- MoSi2 (I4/mmm, no. 139), vacant Mo site: PBEsol + dilute-defect thermodynamics (remark: the same calculation in r2SCAN missed its lab check on diffusion in compounds; may not be converged with the cell's size) apparent defect formation energy at 300 °C, stoichiometric composition 2.37 eV, apparent activation energy of defect formation at 300 °C for a 0.2 at.% Mo excess 5.71 eV, apparent activation energy of defect formation at 300 °C for a 0.2 at.% Si excess -0.01 eV